Computed values

1. Sr2Pd2Si3Ge3 (C2): PET-MAD-S 1.6 (machine-learned potential) energy of formation -0.55 eV per atom